Calculated properties

According to PET-OMAD-S (machine-learned potential), cubic LuCu5 ((001)-plane biaxial strain: +2%, cell clamped out of plane) has a ΔE vs. the undeformed cell of 8.432 meV per atom and an average in-plane normal stress (+ tensile, − compressive) of 4.771 GPa.
At the PET-MAD-S 1.6 (machine-learned potential) level, Sn2CGe (space group R3m) shows a shear modulus (VRH average) of 36.03 GPa, a Hill-averaged Young's modulus of 92.41 GPa, an elastic stiffness coefficient c11 of 115.2 GPa, an elastic stiffness coefficient c12 of 40.51 GPa, an elastic stiffness coefficient c13 of 42.97 GPa and an elastic stiffness coefficient c33 of 161.7 GPa.
At the SevenNet-0 (machine-learned potential) level, TiZrCN (space group P4/mmm) (under uniaxial strain of +3% in the [100] direction) shows a lowest ω_opt(Γ) (< 0 if imaginary) of 147.6 cm^-1.
At the DFT-r2SCAN level, Sn3GeSi2N8 (space group Pm) (at 6 GPa) (remark: doubtful: the cell may not be fully relaxed) shows a volume of 12.9 Å³ per atom.
According to DFT (LDA), La3Pb (space group Pm-3m) has a K0 of 48 GPa.
According to PET-OMAD-S (machine-learned potential), PtAu (space group P4/mmm) (remark: without LO-TO splitting) has a top zone-centre optical mode of 176 cm^-1.
According to PBE+D3(BJ), Ca3Hg2 (space group P4/mbm) has a density of states N(E) averaged over approximately EF ± 0.2 eV of 0.794 states/eV per atom.
According to DFT-PBE, HfTiO4 (space group I-4m2) has a one-third of the trace of the high-frequency dielectric tensor of 5.387.